RPBE//r2SCAN+rVV10 run on α-cristobalite SiO₂(101) with single silanols (one OH per surface Si) at 4.9 per nm², reaction O-Zr(MeCp)2(OMe)* + O3 → O-Zr(MeCp)(OMe)(MeCpO3)* (oxidant's insertion; following O-H* + Zr(MeCp)2Me(OMe) → O-Zr(MeCp)2(OMe)* + CH4; the grafted Zr is bonded to one O of the surface), 1.63 nm² supercell (remark: not checked against measurements) finished: adsorption energy prior to reaction, negative for binding = -0.07 eV, energy of reaction, from isolated reactants to product = -0.35 eV, reaction energy ΔE, separated reactants → product, at the most favorable site found = -0.72 eV